[PBEsol ΔSCF on r2SCAN+rVV10 geometries] bare β-Ga2O3(010), surface Ga atom (bonded to H and 3 O; 0.1 Å above the adsorbate-free surface's top heavy atom) beside reacted SiH4 (split into SiH3 (on O) and H (on Ga)), coverage 0.73 per nm² (remark: its lab check passed, but had no case like this; the surface is metastable, as it has a lower form; other products may be lower): binding energy offset of the gallium 2p3/2 photoemission peak from the substrate's own peak = 0.10 eV